Calculated properties

Q: What does HSE06 give for RbZnScCl6 in P-31c?
A: The theoretical electronic band gap is 5.34 eV.

Q: What does HSE06 give for KCu2CrCl8 in P-1?
A: The theoretical electronic band gap is 2.74 eV.

Q: What does HSE06 give for Ba6Sn2F in P2_1/c?
A: The theoretical electronic band gap is 0.00 eV.

Task: estimate the HSE06 result for Rb2CdSnBr6 in R-3.
Answer: theoretical electronic band gap 2.28 eV

Task: estimate the HSE06 result for Ba2MgUS6 in P21/c.
Answer: theoretical electronic band gap 2.03 eV

Q: What does r²SCAN give for Ti3Au2Zn4 in C2/m?
A: The theoretical electronic band gap is 0.00 eV.

Task: estimate the r²SCAN result for Pd3Au2Al in Cmmm.
Answer: theoretical electronic band gap 0.00 eV

Q: What does HSE06 give for Sr3Ca5Co4Fe4O24 in P1?
A: The theoretical electronic band gap is 0.00 eV.

Q: What does r²SCAN give for CaAs2 in Pnma?
A: The theoretical electronic band gap is 0.00 eV.

Q: What does HSE06 give for PbAlO(BO3) in Pbcn?
A: The theoretical electronic band gap is 3.72 eV.

Task: estimate the HSE06 result for Zr3Fe4As4 in Pm.
Answer: theoretical electronic band gap 0.00 eV

Q: What does HSE06 give for BiN3S4Cl4 in P-1?
A: The theoretical electronic band gap is 2.97 eV.

Q: What does HSE06 give for C14H24AuKN2O6S2 in P-1?
A: The theoretical electronic band gap is 4.77 eV.

Task: estimate the r²SCAN result for Fe3Ni6Cu in P2_1/m.
Answer: theoretical electronic band gap 0.00 eV

Q: What does r²SCAN give for CuHPO3·2H2O in P2_12_12_1?
A: The theoretical electronic band gap is 1.68 eV.

Task: estimate the r²SCAN result for lithium oxalate (Li2C2O4) in P2_1/c.
Answer: theoretical electronic band gap 4.01 eV

Task: estimate the HSE06 result for Cu2HgSnTe2S2 in C2.
Answer: theoretical electronic band gap 0.56 eV

Q: What does HSE06 give for Ca2NpN3 in C2/m?
A: The theoretical electronic band gap is 1.90 eV.

Q: What does r2SCAN+rVV10 give for Fr2ThPo3 in C2/m?
A: The theoretical electronic band gap is 2.06 eV.

Q: What does HSE06 give for AcHS in P6_3/mmc?
A: The theoretical electronic band gap is 3.40 eV.

Task: estimate the r²SCAN result for Sr2PdTiO6 in P2_1/c.
Answer: theoretical electronic band gap 1.11 eV

Task: estimate the HSE06 result for TlCaVO4 in P21/m.
Answer: theoretical electronic band gap 4.82 eV

Task: estimate the r²SCAN result for Ti6Rh5Pt in Immm.
Answer: theoretical electronic band gap 0.00 eV

Task: estimate the HSE06 result for Mg3HgSe4 in Pmn2_1.
Answer: theoretical electronic band gap 2.57 eV